First-principles data

ZnHfO3 [R3c] / GGA-PBEsol (remark: doubtful) / lattice constant c 14.30 Å
Sn2ZnMgAs4 [I-4, tetragonal], -1% (100) biaxial strain / r²SCAN / lattice constant c 11.78 Å / density 4.963 g/cm³ / mean distance to the nearest neighbour 2.524 Å / shortest distance from Zn to its first shell of neighbours 2.474 Å / longest distance from Zn to its first shell of neighbours 2.475 Å / strain normal to the (100) plane 1.078 %
Zn2La2PSbO2 [P4mm, tetragonal], +3% uniaxial strain parallel to [100] / r²SCAN / lattice constant c 9.180 Å / density 6.140 g/cm³ / mean distance to the nearest neighbour 2.463 Å / shortest distance from La to its first shell of neighbours 2.369 Å / longest distance from La to its first shell of neighbours 2.427 Å / mean transverse strain -0.750 %
AuFeF6 [R-3, rhombohedral], -0.8% (10-10) biaxial strain / HSE / lattice constant c 13.80 Å / density 5.282 g/cm³ / mean distance to the nearest neighbour 1.943 Å / shortest distance from Fe to its first shell of neighbours 1.921 Å / longest distance from Fe to its first shell of neighbours 1.923 Å / strain normal to the (10-10) plane 0.422 %
CuAl [P6/mmm, hexagonal], -2.4% uniaxial strain parallel to [1-100] / r²SCAN (remark: doubtful: the k-mesh, or the interpolation on it, may be too coarse) / lattice constant c 4.153 Å
Hf5Cd [P4/mmm], -1% uniaxial strain along [100] / r²SCAN / lattice constant c 13.32 Å / density 12.68 g/cm³ / mean distance to the nearest neighbour 3.116 Å / shortest distance from Hf to its first shell of neighbours 3.110 Å / longest distance from Hf to its first shell of neighbours 3.185 Å / mean transverse strain 0.320 %
Ag2Al [I4/mmm] / r²SCAN (remark: doubtful) / lattice constant c 9.073 Å
Li4SrP2 [R-3m, rhombohedral] / r²SCAN (remark: doubtful: two programs disagree under PBEsol) / lattice constant c 23.53 Å
TiO2 (titanium dioxide) [Pmmn, orthorhombic] / GGA-PBEsol (remark: doubtful) / lattice constant c 6.268 Å / mean distance from the Ti site to its 7 nearest neighbours 2.130 Å
CuO (cupric oxide) [P42/mmc, tetragonal], +1.5% (100) biaxial strain / r²SCAN / lattice constant c 5.199 Å / density 6.059 g/cm³ / mean distance to the nearest neighbour 1.940 Å / shortest distance from O to its first shell of neighbours 1.934 Å / longest distance from O to its first shell of neighbours 1.958 Å / strain normal to the (100) plane -1.437 % [observed: unstrained CuO (monoclinic, C2/c): density = 6.4 g/cm³ (298 K)]
chalcopyrite AgInS2 [I-42d], +1% uniaxial strain along [100] / HSE / lattice constant c 11.30 Å / density 4.789 g/cm³ / mean distance to the nearest neighbour 2.503 Å / shortest distance from S to its first shell of neighbours 2.476 Å / longest distance from S to its first shell of neighbours 2.585 Å / mean transverse strain -0.415 % [observed: unstrained AgInS2 (chalcopyrite, I-42d): density = 5 g/cm³ (X-ray); unstrained AgInS2 (chalcopyrite, L.T., I-42d): a = 5.828, c = 11.19 Å (298 K)]
PdNiCo4Y6 [I4/mmm, tetragonal], -2.4% uniaxial strain parallel to [100] / r²SCAN / lattice constant c 20.47 Å / density 6.617 g/cm³ / mean distance to the nearest neighbour 2.888 Å / shortest distance from Pd to its first shell of neighbours 2.936 Å / longest distance from Pd to its first shell of neighbours 2.993 Å / mean transverse strain 0.661 %
LiBiTi2O6 [P4mm] / r²SCAN (remark: doubtful: two programs disagree under PBEsol) / lattice constant c 4.521 Å
Sb2Se3 (antimony selenide) [Fdd2, orthorhombic] / HSE (remark: doubtful: two programs disagree under PBEsol) / lattice constant c 7.577 Å
Ag2MgGeSe4 [I-4, tetragonal], +0.8% uniaxial strain parallel to [100] / HSE / lattice constant c 11.38 Å / density 4.997 g/cm³ / mean distance to the nearest neighbour 2.475 Å / shortest distance from Se to its first shell of neighbours 2.374 Å / longest distance from Se to its first shell of neighbours 2.707 Å / mean transverse strain -0.325 %
hexagonal diamond silicon, -3% (10-10) biaxial strain / r²SCAN / lattice constant c 6.145 Å / density 2.428 g/cm³ / mean distance to the nearest neighbour 2.313 Å / shortest distance from Si to its first shell of neighbours 2.313 Å / longest distance from Si to its first shell of neighbours 2.339 Å / strain normal to the (10-10) plane 1.495 % [observed: unstrained Si (Si(IV), hexagonal hP4, P63/mmc): a = 3.8, c = 6.28 Å (293 K, metastable phase); unstrained Si (diamond, Fd-3m): density = 2.32 g/cm³ (293 K)]